Computed values

| crystal | symmetry | system | method | result |
|---|---|---|---|---|
| In6NP2As3 | P3m1 | - | SCAN | theoretical band gap 0.00 eV |
| Sn3ZnO4 | Pmm2 | +3% biaxial strain in the (001) plane | PBE0@PBE | theoretical smallest direct gap 3.194 eV |